{"formula": "LaYCu2", "sg": "Amm2", "xc": "SevenNet-0 (machine-learned potential)", "lowest ω_opt(Γ) (< 0 if imaginary) [cm^-1]": 58.44}
{"formula": "NbMoSeTe3", "sg": "P3m1", "case": "+3% biaxial strain parallel to (0001), zero out-of-plane strain", "xc": "optB86b-vdW", "remark": "doubtful: a missing or small moment may come from starting with too little spin, or none", "largest single-site spin moment (m_max) [μ_B]": 0.000}
{"formula": "wurtzite H4NF", "case": "under 12 GPa", "xc": "TPSSh", "theoretical band gap [eV]": 7.89}
{"formula": "HgMn3S2Te2", "sg": "R3m", "xc": "PET-OMat-S (machine-learned potential)", "remark": "not the ground state", "formation energy per atom [eV/atom]": -0.26}
{"formula": "Sn2O3", "sg": "C2/m", "case": "-1% (001) biaxial strain", "xc": "HSE06+D3(BJ)", "theoretical minimum vertical band gap [eV]": 2.413, "ΔE vs. the undeformed cell [meV/atom]": 1.355, "mean in-plane stress (negative in compression) [GPa]": -1.491}
{"formula": "Hg5S2Se3", "sg": "R3m", "xc": "PET-OMat-S+D3(BJ) (machine-learned potential)", "formation energy per atom [eV/atom]": -0.16}
{"formula": "TiPtPd2", "sg": "P4/mmm", "xc": "LDA", "lowest ω_opt(Γ) (< 0 if imaginary) [cm^-1]": 125.8}
{"formula": "HgNO2", "sg": "P2_1/c", "xc": "DD-RSH-CAM+SOC", "theoretical minimum vertical band gap [eV]": 4.661}